First-principles data

Compound, Symmetry, Case, Theory, Remark, Result
surface dissociation step SiClI* + * → SiCl* + I* on Ni/Si-terminated NiSi(111), -, -, harmonic transition-state theory on RPBE//rev-vdW-DF2, "the saddle has no imaginary mode on a rigid slab; the surface itself rearranges; the barrier may be too low, as DFT didn't follow the whole path", "log10 of the backward rate constant in s⁻¹ (300 °C, per site at unit coverages) 4.1"
O-terminated TiN(111) with 1 ML O on the sites of the next N layer and H on 1/3 of the O atoms, -, "reaction O-H* + AlMe2(OiPr) → O-AlMe(OiPr)* + CH4 (AlMe2(OiPr) = isopropoxodimethylaluminium), slab cell with a surface area of 0.93 nm²", r2SCAN+rVV10, -, Bader charge of the reacting H atom at the transition state 0.47 e; Bader charge of the reacting Al atom at the transition state 2.49 e; Bader charge of the reacting C atom at the transition state -0.64 e
diamond cubic Si, -, "vanadium in an interstitial position, charge 0, spin 5/2, about Td symmetry, nucleus: Si with 4 Si at 2.35 to 2.36 Å, 5.95 Å from the atom with the most spin, mean of 12 alike", r2SCAN on HSE06 geometries, the ground state is unsure, net spin on the atom (in its Voronoi cell) 0.015 electrons
amorphous InGaZnO4 (a-InGaZnO4), -, "Zn atom (bonded to 4 O; 3.47 Å from the defect) at an O vacancy (charge 0; the missing O was bonded to 2 Ga and 2 Zn; nearest metals Ga at 1.4 Å, Zn at 1.6 Å, Zn at 2.3 Å, Ga at 2.4 Å and Zn at 3.5 Å)", LAK on r2SCAN geometries, such values missed their lab check; a learned potential made the glass, quadrupole coupling C_Q of ⁶⁷Zn -18.0 MHz
clean Cu(111) surface, -, "reaction [C4H9O3P]H* + Hf(NMe2)4 → [C4H9O3P]Hf(NMe2)3* + HNMe2 (Hf(NMe2)4 = tetrakis(dimethylamido)hafnium) at a full inhibitor layer of butylphosphonic acid (bound by BuPO3H2 → PC4H10O3* + ½ H2; 5.4 per nm²), less one molecule per cell,, slab cell with a surface area of 1.48 nm²", optB88-vdW//r2SCAN+rVV10, not checked against measurements; the reference layer relaxed to a lower form, transition-state energy (relative to the separated reactants) 0.61 eV; activation barrier (from the adsorbed state) 1.36 eV; reaction energy (from the separated reactants to the adsorbed products) 0.60 eV; reaction energy (from the separated reactants to the separated products) 0.13 eV
amorphous InGaZnO_x (In/Ga/Zn molar ratio 2/1/3), -, "In atom (neighbours O at 2.11, 2.23, 2.24, 2.25 and 2.62 Å; H at 1.73 Å; nearest metal Ga at 3.12 Å; 1.73 Å from the defect) at interstitial H (charge -1; as H on metal; nearest metals In at 1.7 Å, Ga at 2.6 Å, Zn at 2.7 Å, Ga at 2.8 Å and Zn at 3.1 Å)", LAK on r2SCAN geometries, "such values missed their lab check, which had only other elements; a learned potential made the glass; usually not the lowest form at this charge; includes a lasting rearrangement of the glass", quadrupole coupling C_Q of ¹¹⁵In -466 MHz; field-gradient asymmetry η 0.38
monoclinic ZrO2, -, "chlorine incorporated on the oxygen sublattice, Wyckoff 4e, neighbour shell 3 × Zr + 1 × O, d_avg = 2.21 Å", r2SCAN with HSE06 band edges + a polaron self-interaction correction, this method missed its lab check on levels, zero phonon line (hole capture at charge 0) 4.81 eV; relaxation energy (hole capture at charge 0) 0.73 eV; mean phonon energy (hole capture at charge 0) 67 meV; lower bound on the Huang Rhys factor (hole capture at charge 0) 10.9; classical barrier to nonradiative capture (hole capture at charge 0) 5.72 eV; emission width at 300 K (hole capture at charge 0) 0.56 eV
5-layer stack of WS2 in AbA BcB CaC BcB CbC stacking, -, "sites labeled bottom to top, uppercase for anions and lowercase for cations", HSE06 on r2SCAN+rVV10 geometries, not checked against measurements, calculated band gap 1.66 eV
gas-phase dissociation SiF3(NMe2) → SiF3 + NMe2, -, -, CCSD(T)//ωB97X-D3(BJ), not checked against measurements, bond dissociation energy at 0 K 4.60 eV
N1 Nb2, P-31m, "neutral missing niobium atom, Δμ_Nb = 0 relative to the pure element", RPBE on rescaled r2SCAN geometries, not checked against measurements, defect formation energy 2.65 eV
amorphous InGaZnO_x (In/Ga/Zn molar ratio 3/1/2), -, "O atom (bonded to 2 In and 1 Zn; 2.85 Å from the defect) at an O vacancy (charge 0; the missing O was bonded to 1 In, 1 Ga and 2 Zn; nearest metals In at 1.4 Å, Zn at 1.8 Å, Zn at 2.6 Å, Ga at 3.0 Å and Ga at 3.6 Å)", r²SCAN, not checked against measurements; a learned potential made the glass; with the core hole its sign may differ, initial-state O 1s binding-energy shift (relative to its element's mean in the defect-free film) 0.18 eV; initial-state O 1s binding-energy shift (relative to the same atom without the defect) 0.14 eV
"bare Ge(100), with buckled dimers (p(2×2))", -, "etch step CH3F(g) → CH3 (on 1 Ge) + F (on 1 Ge) (CH3F breaking its C-F bond), 1.28 nm² cell", r2SCAN+rVV10, not checked against measurements, activation barrier (from the adsorbed state) 0.49 eV; transition-state energy (relative to the separated reactants) 0.06 eV; reverse barrier 2.38 eV; overall barrier (largest rise from any state to a later one) 0.49 eV
Cl substituted for Si at the (113) twin boundary in TiSi2 (C54 structure), -, "areal solute density 2.79 atoms/nm², lattice parameters ordered a < b < c", LAK + Landauer transport, the same calculation in r2SCAN missed its lab check on pure metals' clean boundaries; may not be converged, specific resistance added to the clean boundary's 0.76 fΩ m²; specific resistance 2.42 fΩ m²; mean electron reflection probability 59.4 %; Landauer conductance per area 0.2453 ×10¹⁵ S/m²
α-cristobalite SiO2(101) with 4.9 single silanols per nm², -, "etch step (*O)3SiF + MeOH(g) → (*O)2SiF(OCH3) + *OH (MeOH breaking the Si-O back bond), 1.63 nm² cell", transition-state theory on r2SCAN+rVV10, this method missed its lab check on barriers; a higher saddle may lie on the way, "log10 of the rate of crossing the barrier in s⁻¹ (from the gas at 1 Torr, per free site, 250 °C) -5.7; log10 of the rate of crossing the barrier in s⁻¹ (from the gas at 1 Torr, per free site, 600 °C) -2.7; log10 of the rate constant of crossing the barrier in s⁻¹ (from the adsorbed state, 25 °C) -12.0; log10 of the rate constant of crossing the barrier in s⁻¹ (from the adsorbed state, 250 °C) -1.6; log10 of the rate constant of crossing the barrier in s⁻¹ (from the adsorbed state, 600 °C) 3.9"
a-InZnO (In:Zn = 1:2), -, "Zn atom (neighbours O at 1.89, 1.95 and 1.99 Å; nearest metal Zn at 2.58 Å; 1.8 Å from the defect) with the most spin in its sphere at an O vacancy (charge +1; the missing O was bonded to 3 In and 2 Zn; nearest metals Zn at 1.8 Å, In at 2.2 Å, In at 2.4 Å, Zn at 2.5 Å and In at 2.7 Å)", LAK on r2SCAN geometries, not checked against measurements; a learned potential made the glass; it may ionize in a larger cell; the isotropic part lacks core polarization; this form is never the stable one in HSE06, isotropic ⁶⁷Zn hyperfine coupling 216 MHz; principal ⁶⁷Zn hyperfine value (smallest in size) 206 MHz; principal ⁶⁷Zn hyperfine value (middle in size) 207 MHz; principal ⁶⁷Zn hyperfine value (largest in size) 236 MHz
AlH(CH3)F adsorbed on the Al-terminated (110) surface of γ-TiAl, -, -, detailed balance with unit sticking on RPBE//rev-vdW-DF2, the same calculation in rev-vdW-DF2 missed its lab check on binding energies, log10 of the desorption rate constant in s⁻¹ (200 °C) 4.7; log10 of the desorption rate constant in s⁻¹ (300 °C) 6.9; log10 of the desorption rate constant in s⁻¹ (400 °C) 8.4